r2SCAN+rVV10 predicts that cubic La(111) on a hexagonal Zr(0001) substrate has a separation work of 2.47 J m⁻², a shortest film–substrate distance of 3.09 Å and a junction contact potential of -1.00 eV.
r2SCAN+rVV10 predicts that hexagonal Tm(0001) on a cubic Cs2GeF6(111) substrate (remark: this method failed a lab check: work of separation) has a separation work of 0.199 J m⁻².
r2SCAN+rVV10 predicts that I4/mmm In(101) on Fd-3m CoCr2O4(111) (remark: this method failed a lab check: work of separation) has a separation work of 1.32 J m⁻².
r2SCAN+rVV10 gives rock-salt MgO(100) on a rhombohedral KErS2(10-14) substrate a separation work of 0.360 J m⁻², a shortest film–substrate distance of 2.85 Å and an interface dipole potential of 0.344 eV.